wurtzite gallium(III) nitride [#186], Be-Be pair (Be_Ga–Be_Ga), charge -1, Cs symmetry, local vibrational mode: the 3rd highest of 9, mainly a stretch of N-Be, in a phonon gap by DFT (r2SCAN) (remark: its lab check passed, but had no case like this) => harmonic wavenumber shift Δν for ¹⁵N-for-¹⁴N substitution at one nitrogen atom 1.84 Å from the defect's beryllium -7.7 1/cm
zinc-blende GaAs [F-43m], C on As's site next to interstitial Li, charge 0, C3v symmetry, local vibrational mode: the 2nd highest of 4, 2-fold degenerate by DFT (r2SCAN) => change in harmonic wavenumber when the defect's carbon-12 atom is replaced by carbon-13 -19.3 1/cm
4H-silicon carbide [#186], Be-O pair (Be_Si–O_i), 4H polytype, charge -1, Cs symmetry, local vibrational mode: the highest of 4, mainly a stretch of C-O by DFT (r2SCAN) => isotopic shift in harmonic frequency when the defect's ¹⁶O is replaced by ¹⁸O -28.3 1/cm, ¹²C→¹³C isotope shift of the harmonic frequency for one C atom 1.36 Å from the defect's O -28.7 1/cm